## Al3Sc [Pm-3m], Al vacancy
RPBE results
remark: the same calculation in r2SCAN missed its lab check on diffusion in compounds
E_m: 0.90 eV
E_a of diffusion including the defect formation energy, stoichiometric compound at 300 °C: 1.98 eV

## SiGe:C (F-43m, N_C = 7.3×10²⁰ cm⁻³, 3.12% of Si sites), chemically ordered alloy, periodic neutral impurities, r2SCAN lattice of the undoped host, spin-orbit coupling neglected
LAK on r2SCAN geometries results
remark: not checked against measurements
host-band free-carrier density normalised to the dopant density: 0.00

## Mo(C6H6)2/Cu2O(111) adsorption system with a bare substrate, molecular adsorbate, areal density 0.81 nm⁻²
r2SCAN+rVV10 results
remark: at best metastable, as a reacted form is lower in r2SCAN+rVV10
distortion energy of the surface on adsorption: 0.46 eV
ΔE_def of the adsorbate: 0.12 eV
interaction energy between the deformed adsorbate and the deformed surface: -1.95 eV
non-local dispersion part of the adsorption energy: -0.59 eV

## aqueous-phase Si–O bond cleavage by H2O in a Si(OSiH3)2(CH3)-OSiH3 cluster model of low-k organosilicate glass, 3 additional explicit water molecules, pure water, associative mechanism
ωB97M-V/SMD//B3LYP-D4 results
remark: this method missed its lab check
gas-phase electronic contribution to the activation free energy at 25 °C: 94.8 kJ/mol
continuum solvation term of the activation Gibbs energy ΔG‡ at 25 °C: -39.9 kJ/mol
zero-point component ΔE_ZPE of the Gibbs activation energy at 25 °C: 3.4 kJ/mol
finite-temperature enthalpy correction to the Gibbs free energy barrier (without ZPVE) at 25 °C: -7.2 kJ/mol
−TΔS‡ at 25 °C: 62.3 kJ/mol

## bond scission in MoCl4* yielding MoCl3* + Cl* on hexagonal MoSi2(10-11) terminated by Si atoms
RPBE//rev-vdW-DF2 results
remark: this method puts whole depositions too far uphill; the surface itself rearranges
reaction energy relative to isolated adsorbed species, without coadsorbate interactions: -0.85 eV

## inward diffusion of N at the Si-terminated ZrSi2(021) surface, axes c < a < b, 1.6 N atoms/nm², from its most stable site on the surface to that up to 2.58 Å deep
r2SCAN+rVV10 + harmonic transition-state theory on rescaled rev-vdW-DF2 geometries and vibrations results
remark: not checked against measurements
log10 of the rate coefficient in 1/s at 200 °C: -4.1
log10 of the rate coefficient in 1/s at 300 °C: -1.1
log10 of the rate coefficient in 1/s at 400 °C: 1.0

## V_O defect in the interface region of a-HfO2 on a-InGa3Zn2O8, 0.7 Å into the amorphous InGa3Zn2O8 from interface 1, total charge +2, reaction: H in the O vacancy + H on a nearby anion → the vacancy + H2
HISS results
remark: one path at one site in one model; the H2 is bound to the site; the reactants have a lower arrangement; not checked against measurements
forward barrier height: 1.27 eV

## SiGe:In (F-43m, N_In = 8.7×10²⁰ cm⁻³, 3.7% of Si sites), chemically ordered alloy, periodic neutral impurities, r2SCAN lattice of the undoped host, spin-orbit coupling neglected
LAK on r2SCAN geometries results
remark: not checked against measurements
Fermi energy measured down from the top of the valence band in the dopant-free host with as many holes and a uniform neutralizing background: 0.320 eV

## a-InGaZnO4, O atom (bonded to 3 In; to 2 In and 1 Zn without the defect; 2.19 Å from the defect) at an O vacancy holding two H (charge +2; as one H on metal and a hydroxyl; the missing O was bonded to 3 In; nearest metals In at 2.0 Å, In at 2.1 Å, In at 2.3 Å, Zn at 3.1 Å and In at 3.2 Å)
DFT (r2SCAN) results
remark: not checked against measurements; a learned potential made the glass; without the cell's charged background, about 0.2 eV higher per unit of positive charge; with the core hole its sign may differ
initial-state O 1s core-level binding energy shift relative to the O average in the defect-free film: -0.60 eV
O 1s binding energy shift in the initial-state approximation, relative to the same atom without the defect: 0.34 eV

## ZrO2 in the tetragonal P42/nmc structure with Lu replacing 12.5% of the cations, charge-balanced by vacancies on 3.12% of the O sites, zero external stress, random alloy modelled by one Zr28Lu4O62 SQS
r2SCAN+rVV10 results
mean Bader charge on Lu atoms: 2.24 e
mean Bader charge on Zr atoms: 2.69 e
mean Bader charge on O atoms: -1.36 e

## amorphous SiO2 surface with an OH density of 4.1 nm⁻², reaction O-H* + Hf(MeCp)2Me(OMe) → O-Hf(MeCp)2(OMe)* + CH4 (Hf(MeCp)2Me(OMe) = methoxo(methyl)bis(methylcyclopentadienyl)hafnium) at a full inhibitor layer of butylphosphonic acid (bound by BuPO3H2 + OH* → PC4H10O3* + H2O; 3.4 per nm²), less one molecule per cell,, in-plane cell area 1.45 nm², pressure of the gas 10 Pa
transition-state theory on ωB97M-V//r2SCAN+rVV10 results
remark: not checked against measurements; a spectator ligand has slipped on or left its metal; one patch of a glass that a learned potential made; the slab has a lower form; with estimated vibrations
common logarithm of the net per-site reaction rate in s⁻¹ at 150 °C, competition from other reactions ignored: -10.7
common logarithm of the net per-site reaction rate in s⁻¹ at 250 °C, competition from other reactions ignored: -9.3
common logarithm of the net per-site reaction rate in s⁻¹ at 350 °C, competition from other reactions ignored: -8.4

## amorphous In-Ga-Zn-O (In:Ga:Zn = 3:1:1), O atom (bonded to 2 In and 1 Ga; 3.03 Å from the defect) at interstitial H (charge -1; as a hydroxyl; nearest metals In at 2.6 Å, In at 2.6 Å, In at 3.2 Å, Ga at 3.3 Å and Zn at 3.7 Å)
LAK on r2SCAN geometries results
remark: such values missed their lab check; a learned potential made the glass; metals trap two of the electrons, and in HSE06 such forms are almost never as stable as charge +1
¹⁷O QCC (C_Q): 4.91 MHz

## surface reaction COH_ads → OH_ads + C_ads at the Al-terminated (110) surface of Al3Ta
optB88-vdW//rev-vdW-DF2 results
remark: the same calculation in rev-vdW-DF2 missed its lab check
barrier height from the adsorbed reactant to the transition state: 0.33 eV

## (21-30)-plane 180° domain wall of wz-Al0.546Sc0.454N, an IDB* broken by a kink at every 2.5 cells, which steps forward by shifting these kinks along, for one random draw of 216 sites with no configurational averaging
PBEsol on r2SCAN+rVV10 geometries results
remark: not checked against measurements
domain-wall energy: 179 mJ/m²

## CH3NH2* decomposition to CH3NH* + H* on the Si termination of C49-TiSi2(021) in the a < c < b cell setting
harmonic transition-state theory on rev-vdW-DF2 results
remark: this method missed its lab check on barriers
log10 of the forward rate coefficient in s⁻¹ at 200 °C: 7.6
log10 of the forward rate coefficient in s⁻¹ at 300 °C: 8.4
log10 of the forward rate coefficient in s⁻¹ at 400 °C: 8.9
log10 of the reverse rate constant in s⁻¹ at 300 °C, per site at unit coverages: 0.0
common logarithm of the reaction probability per molecule striking the surface from the gas at 300 °C: -0.2

## dissociative attachment process e + NiHI → H⁻ + NiI in the gas phase
CCSD(T)//ωB97X-D3(BJ) results
remark: not checked against measurements
thermochemical threshold at 0 K: 1.43 eV